Simulation summary

Calculations on the (110) surface of SiCO4 (C2221) (4.5 Å film) with HSE yield a calculated minimum direct band gap of 8.464 eV.